We ran rev-vdW-DF2//r²SCAN+rVV10 on the etch step (*O)3SiF + CF2(g) → (*O)2SiF-CF2-*O (CF2 inserting into the Si-O back bond) on a-SiO2 with 4.1 F atoms/nm² (at a site with one Si that starts bonded to F at 1.56, O at 1.61, O at 1.62 and O at 1.64 Å, whose 1.62 Å bond breaks, 1.45 nm² cell) (remark: r2SCAN+rVV10 missed its lab check on barriers; one patch of a glass that a learned potential made; one site of one small amorphous model; the surface is metastable, as it has a lower form) and found that its reaction barrier measured from the adsorbed initial state is 0.55 eV, its ΔE‡ measured from the separated reactants is 0.26 eV, its E_a,rev is 1.61 eV and its overall activation barrier ΔE‡ (largest uphill difference between any state and a subsequent one) is 0.55 eV.